Computed values

Formula; Symmetry; Functional; Calculated band gap [eV]
Mg3O2Se; P63/mcm; r2SCAN+rVV10; 2.98